* MnTi2O5 in C2/c: r²SCAN+U effective mass of electrons 2.10 m_0